First-principles data

BEEF-vdW gives Ba2MnSe4 (space group No. 69) (remark: not the ground state) a magnetization M of 0.00 μB per atom.